First-principles data

DFT-HSE06 predicts that orthorhombic Hf3TiN [Amm2, orthorhombic] (remark: doubtful: it includes the strain energy of another functional's geometry) has a mixing energy relative to Ti4N and Hf4N in the Cmmm structure of 35.43 meV per atom.
optB86b-vdW predicts that orthorhombic Hf2Ti2N [Cmmm, orthorhombic] (remark: doubtful: it includes the strain energy of another functional's geometry) has a mixing energy relative to Ti4N and Hf4N in the Cmmm structure of 13.47 meV per atom.